DFT results

the gas-phase reaction SiHMe3 + H2O → SiHMe2(OH) + CH4
functional: ωB97M(2)//PBE0-D3(BJ)
298 K reaction enthalpy: -99.7 kJ mol⁻¹

Ga,Ta-codoped polar orthorhombic Hf0.5Zr0.5O2 (Pca2₁) with 6.25% Ga and 6.25% Ta on the cation sites, fully relaxed, one Hf14Zr14Ga2Ta2O64 special quasirandom structure (SQS), single-domain, x_1 along the long axis and x_3 along P, with P referenced to fluorite
functional: DFT-PBEsol
remark: not checked against measurements
piezoelectric stress constant e33: -1.57 C/m²
piezoelectric stress constant e31: -2.16 C/m²
piezoelectric stress constant e32: -1.73 C/m²
piezoelectric stress constant e15: -0.34 C/m²
piezoelectric stress constant e24: 0.81 C/m²

peroxide-type STH defect (q = +2) in a-InGaZnO4 (270 K/ps quench)
functional: HSE06 (relaxed in HSE06)
remark: a learned potential made the glass; not checked against measurements, and a related check on crystals missed; the sites that gave a value needn't be typical
standard deviation of the (+2/+1) charge transition level across sites at the top of the valence band: 0.09 eV
standard deviation over sites at the valence band maximum of the transition level ε(+2/+1) relative to the VBM: 0.15 eV

bare InP(001)(2×4) mixed-dimer surface, neutral Al atom on In's site, lateral cell area of 2.77 nm²
functional: r2SCAN+rVV10
Bader charge of the Al atom (in the top atomic layer): 1.41 e
Bader charge of the Al atom (in the second atomic layer (a fourfold site next to one cation)): 2.00 e
Bader charge of the Al atom (in the second atomic layer (a fourfold site next to two cations)): 1.58 e
Bader charge of the Al atom (in the second atomic layer (a threefold site next to one cation)): 1.53 e
Bader charge of the Al atom (in the fourth atomic layer): 2.19 e
Bader charge of the Al atom (in the sixth atomic layer): 2.19 e

freestanding (010)-oriented monoclinic ZrO2 (P21/c) thin film with a thickness of 6 cation layers, double-sided H2O adsorption, 2 per side per 27 Å² cell
functional: PBEsol on r2SCAN+rVV10 geometries
remark: not checked against measurements; sensitive to the arrangement of H
absolute value of the vacuum-level discontinuity across the film: 0.54 eV

Ni2Si (space group Pnma), B_i defect
functional: RPBE
remark: not checked against measurements
formation energy relative to the most stable B site in the extreme Ni-rich limit, where a native defect has zero formation energy: 2.17 eV
formation energy relative to the most stable B site in the extreme Si-rich limit, where a native defect has zero formation energy: 0.53 eV
formation energy relative to the most stable B site, at the midpoint of the chemical potential range: 1.15 eV

amorphous In-Ga-Zn oxide (In:Ga:Zn = 1:1:4), mean spectrum of 8 random O atoms, defect-free, quenched sample 1, 1 eV broadening, energy scale calibrated to ZnO's measured peak
functional: LAK with a full core hole on r2SCAN geometries
remark: not checked against measurements; a learned potential made the glass
O K-edge peak absorption cross section (single peak): 0.88 Mb

gaseous Ta(NH2)5
functional: PBE0-D3(BJ)
d_min(Ta-N), central atom to ligand: 1.975 Å
longest Ta–N distance from central atom to ligand: 2.024 Å
intrinsic atomic orbital partial charge on the central tantalum: 1.66 e
q_Bader(Ta), central atom: 2.81 e

β-Ga2O3 (space group C2/m), Si_Ga defect, orientational average, q = +1 defects at 1x10^20 cm^-3 on fourfold (tetrahedral) Ga sites, ignoring scattering from mobile carriers
functional: r2SCAN + T-matrix and Boltzmann transport
remark: this method missed its lab check on dopants that give free carriers; the defect's scattering is probably a little low
κph at 300 K for a 20 nm phonon-boundary scattering length: 5.50 W/m-K
κph at 300 K for a 100 nm phonon-boundary scattering length: 8.83 W/m-K
κph at 300 K for a 1000 nm phonon-boundary scattering length: 13.5 W/m-K

clean (110) surface of tungsten, C atom (in C3H7Si; bonded to 2 H, C and Si) of reacted Si(nPr)Cl3 (split into C3H7Si (on W) and 3 × Cl (on W)), 0.88 nm⁻² coverage
functional: PBEsol ΔSCF on r2SCAN+rVV10 geometries
remark: not checked against measurements; other products may be lower
core-level C 1s binding-energy shift (relative to C bonded to 2 H, C and Si in gaseous Si(nPr)Cl3, after adding the adsorbate-free surface's work function): -1.69 eV

wurtzite GaN with Y on 8.33% of the cation sites, (0001) film at -1% biaxial strain, one quasi-random Ga44Y4N48 cell, lowest unconstrained path found for polarization reversal in 48 formula units
functional: r2SCAN+rVV10
remark: not checked against measurements
transition-state energy for polarization switching, relative to the initial polar state: 104.4 meV per formula unit

amorphous SiO2 with 4.1 OH per nm², reaction O-H* + HfCpCl3 → O-HfCl3* + CpH (HfCpCl3 = trichloro(cyclopentadienyl)hafnium) at a full inhibitor layer of acetic acid (bound by AcOH + OH* → C2H3O2* + H2O; 3.4 per nm²), less one molecule per cell,, 1.45 nm² cell, gas at 10 Pa
functional: transition-state theory on HSE06-D3(BJ)//r2SCAN+rVV10
remark: not checked against measurements; one patch of a glass that a learned potential made; the slab has a lower form; with estimated vibrations
log10 of the site-normalised net rate (s⁻¹) at 150 °C, parallel reactions not considered: -8.4
log10 of the site-normalised net rate (s⁻¹) at 250 °C, parallel reactions not considered: -7.3
log10 of the site-normalised net rate (s⁻¹) at 350 °C, parallel reactions not considered: -6.5

gas-phase reaction PhEt → cyclo[C(CH2)CHCHCHCHCH] + CH3, PhEt: ethylbenzene
functional: a collision-limit estimate on ωB97M-V//PBE0-D3(BJ) with Lindemann falloff
remark: not checked against measurements
upper bound on the rate constant as log10(k/s⁻¹), 300 °C, 100 Pa N2: -11.3

gas-phase dissociative electron attachment e⁻ + Co(NMe2) → Co⁻ + NMe2
functional: B2GP-PLYP-D3(BJ)//ωB97X-D3(BJ)
remark: not checked against measurements; a ground state's spin is unsure
thermochemical threshold Eth(0 K): 0.97 eV

ZnO, P_O defect, charge 0, spin 1/2, about C1 symmetry, nucleus: O with 4 Zn at 1.96 to 1.98 Å, 3.29 Å from the atom with the most spin
functional: DFT-HSE06
p-projected spin magnetization within the atom's PAW sphere: 0.022 electrons

clean (111) surface of copper, C atom (bonded to 3 H and C; one of 3 alike) of intact adsorbed GaEt3, 1.14 nm⁻² coverage
functional: PBEsol ΔSCF on r2SCAN+rVV10 geometries
remark: not checked against measurements
C 1s core-electron binding energy shift (ΔCEBE) from C bonded to 3 H and C in an isolated GaEt3 molecule, with the adsorbate-free slab's work function added: -1.50 eV

isolated neutral Ba–Ta diatomic system, lowest state found, φ defined by V(r) = (Z_1Z_2e²/4πε_0r)φ(r)
functional: scalar-relativistic r2SCAN
remark: not checked against measurements
screening function φ(0.4 Å): 0.0584
screening function φ(0.45 Å): 0.0454
screening function φ(0.5 Å): 0.0361
screening function φ(0.6 Å): 0.0237
screening function φ(0.7 Å): 0.0158
screening function φ(0.8 Å): 0.0107

isolated neutral Se–Rh diatomic system, lowest-lying state found, measured from the free-atom dissociation limit
functional: scalar-relativistic MP2
remark: not checked against measurements
pair interaction energy at an interatomic distance of 1 Å: 170.2 eV
pair interaction energy at an interatomic distance of 1.1 Å: 103.5 eV
pair interaction energy at an interatomic distance of 1.2 Å: 62.46 eV
pair interaction energy at an interatomic distance of 1.3 Å: 37.10 eV
pair interaction energy at an interatomic distance of 1.4 Å: 21.02 eV
pair interaction energy at an interatomic distance of 1.6 Å: 4.620 eV

F-terminated Si(100)-(2×1) (one F per dimer atom), etch step (*Si)2SiF2 + H2O(g) → (*Si)SiF2(OH) + *SiH (H2O breaking the Si-Si back bond; once the site has reacted with 1 F2), 1.18 nm² slab model
functional: r2SCAN+rVV10
Si-O distance at the transition state (a bond that the reaction forms): 1.78 Å
Si-H distance at the transition state (a bond that the reaction forms): 2.37 Å
oxygen–hydrogen separation in the transition state for the bond that breaks: 0.99 Å
TS bond distance of the Si–Si bond cleaved in the reaction: 3.32 Å

beta-Si3N4 (space group P63/m), Mn on Si's site, charge -1, spin 2, about Cs symmetry, nucleus: Si with 4 N at 1.70 to 1.74 Å, 2.99 Å from the atom with the most spin
functional: DD-PBE0 on HSE06 geometries
Voronoi spin population of the atom: 0.006 electrons

hafnon (HfSiO4), B_O defect
functional: DFT-r2SCAN
remark: the spin is unsure
number of unpaired spins in charge state -2: 1
number of unpaired spins in charge state -3: 0.0
μ_B in the PAW sphere at defect charge state q = +2: 0.28 μB
μ_B in the PAW sphere at defect charge state q = 0: 0.33 μB
μ_B in the PAW sphere at defect charge state q = -1: 0.60 μB
μ_B in the PAW sphere at defect charge state q = -2: 0.29 μB

gas-phase dissociative electron attachment e⁻ + Mo(O)MeCl → MoOCl + CH3⁻
functional: CCSD(T)//ωB97X-D3(BJ)
remark: not checked against measurements; some of this molecule's thresholds have a large triples correction
thermochemical threshold Eth(0 K): 2.71 eV

isolated neutral Tc–Pb diatomic system, lowest-lying state found, central collision (b = 0), energy in the centre-of-mass frame
functional: scalar-relativistic MP2
remark: not checked against measurements; lacks spin-orbit coupling, which matters here
minimum approach distance at an energy of 10 eV: 1.770 Å
minimum approach distance at an energy of 100 eV: 1.256 Å

reaction Ir(CH2CHCH2)(CO)3* + H* → Ir(CO)3* + CH3CHCH2* on the Ir(211) surface
functional: rev-vdW-DF2
remark: this method missed its lab check; a lower minimum lies just before the saddle; only an estimate, as no saddle converged
activation barrier with respect to the separately adsorbed reactants: 0.58 eV

elementary step RhF4* → RhF3* + F* at the Al/Rh-terminated (110) surface of RhAl
functional: RPBE//rev-vdW-DF2
remark: this method puts whole depositions too far uphill
energy change of the surface reaction, each species adsorbed on its own: 0.25 eV

bare Si(001)-2×1 slab with Ge substituted for all Si in the three topmost layers, reaction Ge2H6(g) → GeH3* + GeH3* (dissociative adsorption; the two halves go to facing atoms of two dimer rows) at whichever two nearby dimer atoms give the lowest path (bare Ge and bare Ge), lateral cell area of 2.36 nm²
functional: r2SCAN+rVV10
length of the shorter of the two new Ge–Ge bonds in the product: 2.42 Å
larger of the two new Ge–Ge bond distances in the product structure: 2.42 Å

substitutional C on the Se site in freestanding 1T-PtSe2 monolayer
functional: DFT-HSE06
remark: depends on the cell's size; a hybrid suits the metal reservoir poorly; not checked against measurements
formation energy when neutral (from graphite and solid Se): 4.11 eV

reactant complex of the gas-phase abstraction Ni(tmeda)Cl2 + CH3 → Ni(CH3N(CH2)CH2CH2N(CH3)CH3)Cl2 + CH4, doublet; tmeda: tetramethylethylenediamine
functional: ωB97M-V//ωB97X-D3(BJ)
remark: not checked against measurements; spin-contaminated
enthalpy change from the free reactants at 298 K: -54.2 kJ mol⁻¹

the gas-phase dissociative electron attachment e⁻ + HfOF2 → HfF2⁻ + O
functional: B2GP-PLYP-D3(BJ)//ωB97X-D3(BJ)
remark: not checked against measurements
thermochemical threshold Eth(0 K): 6.08 eV

Ta-atom loss from Ta(OH)⁻ to give OH⁻ in the gas phase
functional: ωB97M-V//ωB97X-D3(BJ)
remark: not checked against measurements; includes a large, rough spin-orbit shift; an atom's spin-orbit lowering may be too small
dissociation energy D_0: 3.41 eV

Co on W's site in free-standing monolayer 2H-WS2
functional: rev-vdW-DF2
remark: not checked against measurements
formation enthalpy of the neutral defect with respect to hcp Co and bcc W: 3.94 eV

gas-phase electron-impact dissociative ionization e + WF2Cl3 → WFCl3⁺ + F + 2e
functional: CCSD(T)//ωB97X-D3(BJ)
remark: not checked against measurements
thermochemical threshold Eth(0 K): 12.78 eV